{"formula": "Zr5Sb3As", "sg": "#193", "case": "element: Sb", "xc": "r2SCAN+rVV10", "range of ¹²¹Sb isomer shifts across sites [mm/s]": 0.00, "¹²¹Sb quadrupole coupling constant [mm/s]": 4.48}